Task: estimate the DFT-HSE06 result for La on Mo's site in free-standing monolayer 2H-MoTe2 (remark: such sites, shapes and spins missed their lab check).
Answer: nearest-neighbour La–Te distance in charge state +1 3.05 Å, net Bader charge of La in the +1 charge state 1.49 e, nearest-neighbour La–Te distance in charge state 0 3.05 Å, net Bader charge of La in the 0 charge state 1.48 e, nearest-neighbour La–Te distance in charge state -1 3.04 Å and net Bader charge of La in the -1 charge state 1.47 e